compound; symmetry; system; functional; remark; result
rhodium monoarsenide (RhAs); P63/mmc; on the lattice of RhSb; MACE-MPA-0 (machine-learned potential); -; lowest Γ-point phonon frequency excluding acoustic modes (imaginary reported as negative) -59.58 cm⁻¹
Ca2InIO6; R3; -; SevenNet-0 (machine-learned potential); without LO-TO splitting; highest optical phonon frequency at Γ 562 cm⁻¹